First-principles data

compound, space group, theory, result
Sc5MgIn4, Pmmm, DFT (r2SCAN), average Bader volume of Sc 14.6 Å^3; average Bader volume of Mg 18.9 Å^3; average Bader volume of In 32.5 Å^3
Ti4V2O9, Cc, r2SCAN+U, average Bader volume of Ti 7.6 Å^3; average Bader volume of V 9.3 Å^3; average Bader volume of O 12.2 Å^3